According to HSE06, a Cd substitutional in diamond cubic silicon (charge -1, spin 1/2, about Cs symmetry, nucleus: Si with 3 Si at 2.32 to 2.33 Å and 1 Cd at 2.61 Å, with the most spin) (remark: sensitive to the k-mesh) has a N↑ − N↓ in the atom's Voronoi cell of 0.349 electrons, an integrated s spin density inside the atomic PAW sphere of 0.016 electrons, a l = 1 component of the spin population in the atom's PAW sphere of 0.136 electrons and a Nd↑ − Nd↓ in the atom's PAW sphere of 0.001 electrons.